{"compound": "HgZn3SeTeS2", "space_group": "Pmm2", "method": "PET-OMat-S (machine-learned potential)", "bulk modulus B_0 [GPa]": 52}
{"compound": "BaAl2Sn3", "space_group": "P6/mmm, #191", "method": "SevenNet-0 (machine-learned potential)", "bulk modulus B_0 [GPa]": 45}
{"compound": "ordered GaP0.5As0.25Sb0.25", "space_group": "I-4, #82", "method": "PET-OMAD-S (machine-learned potential)", "bulk modulus B_0 [GPa]": 66}
{"compound": "ordered W0.5Mo0.5Si0.5Ge1.5", "space_group": "Amm2, #38", "method": "PBEsol", "bulk modulus B_0 [GPa]": 195}
{"compound": "Ta2WMo2C5", "space_group": "P3m1, #156", "method": "PET-OMat-S (machine-learned potential)", "bulk modulus B_0 [GPa]": 321}
{"compound": "Mo3Ag", "space_group": "P2/m, #10", "method": "EAM (force field)", "bulk modulus B_0 [GPa]": 186}
{"compound": "Lu2S2Se", "space_group": "Immm, #71", "method": "PET-MAD-S 1.6 (machine-learned potential)", "bulk modulus B_0 [GPa]": 54}
{"compound": "Ca4NPTe", "space_group": "Cmcm, #63", "method": "PBEsol", "bulk modulus B_0 [GPa]": 56}
{"compound": "Mo4GaC2As", "space_group": "P-6m2, #187", "method": "PBEsol", "bulk modulus B_0 [GPa]": 216}
{"compound": "NaLaAuSb", "space_group": "F-43m, #216", "method": "PBEsol", "bulk modulus B_0 [GPa]": 54}
{"compound": "ordered ZnS0.8Se0.2", "space_group": "I-4, #82", "method": "Stillinger-Weber (force field)", "bulk modulus B_0 [GPa]": 79}
{"compound": "WCu3Al4", "space_group": "Cmmm, #65", "method": "MACE-MPA-0 (machine-learned potential)", "bulk modulus B_0 [GPa]": 153}